Task: estimate the r2SCAN result for Ni2VSn (space group I4/mmm).
Answer: magnetic moment per atom 0.00 μB per atom

Task: estimate the PBEsol result for cubic CsNO₃.
Answer: magnetic moment per atom 0.00 μB per atom

Task: estimate the r2SCAN result for Ag2Ti8N9 (space group P-3m1).
Answer: magnetic moment per atom 0.00 μB per atom

Task: estimate the r²SCAN+rVV10 result for Cs2AgCrTe4 (space group Fddd).
Answer: magnetic moment per atom 0.00 μB per atom